Calculated properties

| Formula | Space group | System | expt. | Functional | Remark | ΔE_f [eV/atom] |
|---|---|---|---|---|---|---|
| HgPd2Ti | Fm-3m | - | - | DFT (PBEsol) | - | -0.41 |
| low cristobalite (silicon dioxide) | - | - | formation enthalpy -215.95 kcal/mol (β-cristobalite, 298 K, low-temperature form, below 523 K) | TPSS | doubtful: it includes the strain energy of another functional's geometry | -2.89 |
| tantalum diboride | P63/mmc | - | TaB2 (hexagonal, P6/mmm): formation enthalpy -0.7227 eV/atom (298 K) | MACE-MPA-0 (machine-learned potential) | - | -0.68 |
| CsF5FePt | Imma | - | - | PBE+U | - | -2.28 |
| Mn2CoO3 | P-3m1 | - | - | DFT (PBEsol) | doubtful | -1.04 |
| Cs2I6PbSn | P4/m | - | - | DFT-LDA | - | -1.27 |
| Se5Te4 | P1 | P1 order with 44% unlike pairs | - | PET-OMAD-S (machine-learned potential) | - | 0.01 |
| CdMgO4Zn2 | Pm | - | - | DFT (PBEsol) | doubtful: it includes the strain energy of another functional's geometry | -1.62 |
| IrNiSi4 | P4/mmm | - | - | DFT (PBEsol) | - | -0.53 |
| B3InP4 | P-43m | - | - | PET-OMAD-S (machine-learned potential) | - | 0.02 |
| CeP2Rh2 | P4/nmm | - | - | SCAN | doubtful: it includes the strain energy of another functional's geometry | -1.22 |
| AuBiTe2O8 | P2 | - | - | DFT (PBEsol) | doubtful | -0.86 |